According to r2SCAN with semicore states, a Ga atom (bonded to 4 O at 1.83 to 1.89 Å) in amorphous gallium-zinc oxide (5:1 Ga:Zn) (defect-free, melt-quenched sample 6) (remark: such values missed their lab check; a learned potential made the glass) has a C_Q (e²qQ/h) of ⁷¹Ga of 29.7 MHz.
According to LAK on r2SCAN geometries, a Ga atom (with a share of the trapped electrons; neighbours O at 1.85, 1.87 and 2.02 Å; nearest metal Ga at 2.55 Å; 1.7 Å from the defect) at an O vacancy (charge 0; the missing O was bonded to 2 Ga and 1 Zn; nearest metals Ga at 1.5 Å, Ga at 1.7 Å, Ga at 3.5 Å, Ga at 3.6 Å and Zn at 3.6 Å) in amorphous gallium-zinc oxide (1:1 Ga:Zn) (remark: such values missed their lab check; a learned potential made the glass; includes a lasting rearrangement of the glass) has a C_Q (e²qQ/h) of ⁷¹Ga of 20.6 MHz and an electric-field-gradient (EFG) asymmetry η of 0.57.
According to HSE06 on r2SCAN geometries, a Ga atom (bonded to 5 O; 3.08 Å from the defect) at an O vacancy (charge +2; the missing O was bonded to 3 Ga; nearest metals Ga at 2.2 Å, Ga at 2.5 Å, Ga at 2.6 Å, Ga at 2.8 Å and Ga at 3.1 Å) in amorphous indium-gallium oxide (2:1 In:Ga) (remark: such values missed their lab check; a learned potential made the glass; the structure isn't a minimum in HSE06; the sign means little, as η is near 1) has a C_Q (e²qQ/h) of ⁷¹Ga of -23.0 MHz.
According to HSE06 on r2SCAN geometries, a Ga atom (bonded to 5 O; 2.23 Å from the defect) at an O vacancy (charge +2; the missing O was bonded to 1 In and 2 Ga; nearest metals Ga at 2.1 Å, Ga at 2.2 Å, In at 2.9 Å, In at 3.3 Å and Ga at 3.4 Å) in amorphous In-Ga oxide (In:Ga = 1:2) (remark: such values missed their lab check; a learned potential made the glass) has a C_Q (e²qQ/h) of ⁷¹Ga of 11.1 MHz.